First-principles data

When a 2D sheet of MoSSe in P-3m1 (4L) is calculated with PBE+D3(BJ), the cleavage energy is 0.52 J/m2.
When a 2D sheet of indium sulfide in R-3m (3L) is calculated with PBE+D3(BJ), the cleavage energy is 0.35 J/m2.
When a 2D sheet of ZnSiS3 in R3m (layer number N = 1) is calculated with optB88-vdW, the cleavage energy is 0.46 J/m2.
We ran DFT-LDA on a sheet of In2Te5 in Cmc21 (1 layer) and found that its cleavage energy is 0.29 J/m2.
When a 2D sheet of HfTaSe4 in P2/m (layer number N = 1) is calculated with PBE+D3(BJ), the cleavage energy is 0.53 J/m2.
We ran PBE+D3(BJ) on a 2D sheet of palladium thiophosphate in P-3m1 (layer number N = 1) and found that its cleavage energy is 0.44 J/m2.
We ran optB88-vdW on a 2D sheet of PtPBr in P3m1 (2L) (remark: doubtful: it includes the strain energy of another functional's geometry) and found that its cleavage energy is 0.32 J/m2.
When a 2D sheet of copper(II) selenide in P4/nmm (layer number N = 1) is calculated with PBE+D3(BJ), the cleavage energy is 0.74 J/m2.
We ran DFT-LDA on a 2D sheet of ordered Sn0.5Ge0.5S in Pmc2_1 (5L) and found that its cleavage energy is 0.66 J/m2.
We ran PBE+D3(BJ) on a 2D sheet of ZrSeTe in P-3m1 (2L) and found that its cleavage energy is 0.48 J/m2.
We ran PET-OMat-S+D3(BJ) (machine-learned potential) on a sheet of BiSbSeTe2 in R3m (2 layers) and found that its cleavage energy is 0.40 J/m2.
When a sheet of β-V2O5 in P21/m (1 layer) is calculated with PBE+D3(BJ), the cleavage energy is 0.35 J/m2.
We ran CHGNet 0.3.0+D3(BJ) (machine-learned potential) on a 2D sheet of Ta2Mo2O11 in R-3m (2L) and found that its cleavage energy is 0.46 J/m2.
When a 2D sheet of vanadium diselenide in P-3m1 (2L) is calculated with vdW-DF, the cleavage energy is 0.28 J/m2.
We ran PBE+D3(BJ) on a sheet of AsPTe3 in C2/m (3 layers) (remark: doubtful) and found that its cleavage energy is 0.64 J/m2.
When a 2D sheet of gallium telluride in R3m (2L) is calculated with PBE+D3(BJ), the cleavage energy is 0.32 J/m2.